DFT results

At the PET-OMAD-S (machine-learned potential) level, hexagonal YNbN₂ (P6₃/mmc) shows an elastic constant C44 of 167.7 GPa, a Poisson's ratio (Voigt–Reuss–Hill average) of 0.224, a v_L (polycrystal) of 7.674 km/s, an aggregate shear-wave velocity V_S of 4.576 km/s and an elastic Debye temperature θ_D of 660.5 K. According to SevenNet-0 (machine-learned potential), tetragonal Hf₂Ta₂C₃ (I4/mmm) has an elastic constant C44 of 68.66 GPa, a Poisson's ratio (Voigt–Reuss–Hill average) of 0.332, a v_L (polycrystal) of 5.263 km/s, an aggregate shear-wave velocity V_S of 2.638 km/s and an elastic Debye temperature θ_D of 371.8 K.